Computed values

Within PBEsol, Na2Ti2Sb2O (space group I4/mmm) (-1.2% biaxial strain in the (001) plane) is found to have a magnetic moment per atom of 0.00 Bohr magnetons per atom.
A 2D sheet of WVS2Se2 (on the lattice of WMoS2Se2) was studied in revPBE, where its magnetic moment per atom equals 0.02 Bohr magnetons per atom.
Within r²SCAN, WNb2Mo3Co7 (space group R3m, rhombohedral) (+0.75% biaxial strain in the (11-20) plane) is found to have a magnetic moment per atom of 0.88 Bohr magnetons per atom.
Within r²SCAN, CrNbN2 (space group R-3m, rhombohedral) (at 20 GPa) (remark: doubtful: it relaxed to a cell whose proportions differ from the given one's by over 8%) is found to have a magnetic moment per atom of 0.57 Bohr magnetons per atom.
Within PBEsol+U, CoO (space group I-4m2, tetragonal) (+1.2% shear strain between [110] and [001]) is found to have a magnetic moment per atom of 0.00 Bohr magnetons per atom.
Within r²SCAN, Fe3NiP4O16 (space group Pm) is found to have a magnetic moment per atom of 0.17 Bohr magnetons per atom.
MnS2 (space group Pa-3) (-2.25% uniaxial strain along [111]) was studied in PBEsol, where its magnetic moment per atom equals 0.33 Bohr magnetons per atom.
Within PBE+U, Sr2Ca2Fe9O17 (space group C2, monoclinic) is found to have a magnetic moment per atom of 0.47 Bohr magnetons per atom.
VPtS4 (space group P2/m, monoclinic) (at 2 GPa) was studied in PBE+D3(BJ), where its magnetic moment per atom equals 0.18 Bohr magnetons per atom.
MnFeCo3Ni3 (space group P4mm, tetragonal) was studied in PBEsol, where its magnetic moment per atom equals 1.30 Bohr magnetons per atom.
Within PBE+U, V2CrMnO6 (space group P21/m, monoclinic) is found to have a magnetic moment per atom of 1.10 Bohr magnetons per atom.
Within PBE, ordered MnGa0.6Al0.4 (space group C2/m, monoclinic) (spins alternating (010) planes) is found to have a magnetic moment per atom of 0.00 Bohr magnetons per atom.
RbMn2AsSe (space group I-4m2) was studied in PBEsol (remark: not the ground state), where its magnetic moment per atom equals 1.67 Bohr magnetons per atom.
RbMnSb (space group P4/nmm, tetragonal) was studied in r²SCAN, where its magnetic moment per atom equals 0.00 Bohr magnetons per atom.
Li4MnCo3O8 (space group R-3m, rhombohedral) was studied in r²SCAN (remark: doubtful: the run may have ended in a false, metastable or unconverged electronic or spin state), where its magnetic moment per atom equals 0.87 Bohr magnetons per atom.
Within PBEsol, FeCo2Ni4Au (space group Pmm2, orthorhombic) (-1% biaxial strain in the (100) plane) is found to have a magnetic moment per atom of 1.01 Bohr magnetons per atom.
Co3Pd2Ni3 (space group Pm, monoclinic) was studied in r²SCAN+rVV10, where its magnetic moment per atom equals 1.10 Bohr magnetons per atom.
Within PBE, Zr2NiCo3 (space group R-3m, rhombohedral) is found to have a magnetic moment per atom of 0.19 Bohr magnetons per atom.
Fe3CoNi8 (space group Pmmm, orthorhombic) (-2.4% biaxial strain in the (001) plane) was studied in PBEsol, where its magnetic moment per atom equals 1.25 Bohr magnetons per atom.
Within LDA+U, KCoO2 (space group Cmme, orthorhombic) is found to have a magnetic moment per atom of 0.00 Bohr magnetons per atom.
Within r²SCAN, BaSr3Mn4O12 (space group P-6m2) is found to have a magnetic moment per atom of 0.00 Bohr magnetons per atom.
Within PBE, Cr3Fe3Sn2 (space group P-6m2, hexagonal) (-1% uniaxial strain along [0001]) is found to have a magnetic moment per atom of 0.89 Bohr magnetons per atom.
Within PBEsol, FeCoS2 (space group R-3m) is found to have a magnetic moment per atom of 0.78 Bohr magnetons per atom.
CrSe (space group P63/mmc) was studied in PBE (remark: not the ground state), where its magnetic moment per atom equals 1.64 Bohr magnetons per atom.